Simulation summary

Formula & Case & Method & Remark & s-like net spin within the atom's PAW radius [electrons] & p-orbital spin population in the atom's PAW sphere [electrons] & on-site d spin population (PAW sphere) [electrons] \\
\hline
amorphous gallium-zinc oxide (2:1 Ga:Zn) & Zn atom (neighbours O at 1.92, 1.95 and 2.03 Å; nearest metal Zn at 2.98 Å; 1.91 Å from the defect) at an O vacancy (charge +1; the missing O was bonded to 2 Ga and 1 Zn; nearest metals Zn at 1.9 Å, Ga at 1.9 Å, Ga at 2.5 Å, Ga at 3.1 Å and Ga at 3.2 Å) & HSE06 on r2SCAN geometries & a learned potential made the glass; this form is never the stable one in HSE06 & 0.029 & 0.031 & 0.009 \\